Simulation summary

Within r2SCAN molecular dynamics, the recoil ejection of MoCl2 from the surface of initially adsorbate-free Mo(110) slab with Cl added at an areal density of 7.2 nm⁻² (kick along the outward normal to the group MoCl2 as a whole with ligands that it shared with its neighbours, which has 10 Mo-Mo and 4 Cl-Mo bonds to the surface and whose Mo lies 1.90 Å below the highest atom, 0.84 nm² cell at 0 K, one trajectory after a recoil of 9.827 eV) is found to have a kinetic energy of the MoCl2 along the normal (at 16.03 fs) of 8.30 eV, a kinetic energy of the MoCl2 along the normal (at 32.97 fs) of 6.12 eV, a kinetic energy of the MoCl2 along the normal (at 54.46 fs) of 4.31 eV, a kinetic energy of the MoCl2 along the normal (at 79.67 fs) of 3.07 eV, a kinetic energy of the MoCl2 along the normal (at 105.93 fs) of 2.12 eV and a kinetic energy of the MoCl2 along the normal (at 146.12 fs) of 1.17 eV.